First-principles data

Task: estimate the r²SCAN result for P solute at the Σ3 (112)[1-10] STGB in fcc Cu (A = 0.63 nm² per solute) (remark: not checked against measurements).
Answer: solute segregation energy at the fracture surface, lowest-energy site of both surfaces, relative to a substitutional site in bulk Cu (negative means attraction to the surface) -1.36 eV